Computed values

[r2SCAN] Ca₂Ni₂Ge₂N (C2/m, no. 12): L* = 74, a* (CIELAB colour) = 2, colour coordinate b* = 5, metric chroma C*_ab = 5
[HSE06] Ti₂Te₂S (P2₁/m, no. 11): calculated bandgap = 0.0 eV
[r2SCAN] TmZn₃P₃ (P6₃/mmc, no. 194) (remark: 4f levels left out): hull distance = 0.0 meV atom⁻¹, calculated density = 5.72 g/cm^3
[r2SCAN+SOC] CrB (Pnma): chromium orbital moment m_orb for the [−0.55 1 0] spin direction = -0.011 μ_B, orbital moment μ_L of Cr for spins parallel to the c axis = -0.007 μ_B
[r2SCAN+rVV10] LiBa2AsO (P21/m): 2p-projected electron count per O site in the occupied bands = 5.3, occupied O 2p band center relative to the valence band maximum = -2.72 eV
[r2SCAN+rVV10] HgBeTe₂ (Cm, no. 8): elastic stiffness constant C46 = 6.4 GPa
[r2SCAN] La2Pt4GaAl (P-3m1): Fermi-level DOS projected onto La 5d orbitals (per eV per La atom) = 0.49, Fermi-level DOS projected onto La 4f orbitals (per eV per La atom) = 0.078, Fermi-level DOS projected onto Pt 5d orbitals (per eV per Pt atom) = 0.15, Fermi-level DOS projected onto Ga 4s orbitals (per eV per Ga atom) = 0.055, Fermi-level DOS projected onto Ga 4p orbitals (per eV per Ga atom) = 0.51, Fermi-level DOS projected onto Al 3p orbitals (per eV per Al atom) = 0.54
[r2SCAN+rVV10] La₃As₂Se (P3̄m1, no. 164): volume = 29 Å^3/atom